Simulation summary

formula & space group & system & method & N(E) within ~0.4 eV of E$_F$ [states/eV per atom] \\
\hline
intermetallic Nb$_2$CuSn & #123 & neutral Sn vacancy, 32-atom cell & optPBE-vdW & 0.620 \\
mitrofanovite Pt$_3$Te$_4$ & #166 & Re dopant on a Pt site (next to 3 Pt and 3 Te), 1 in 12 & vdW-DF2 & 0.471 \\